DFT results

Compound & Symmetry & Functional & Magnetization M [μ_B/atom] \\
\hline
NiNaCs$_{2}$F$_{6}$ & Fm$\bar{3}$m & DFT-PBE & 0.10 \\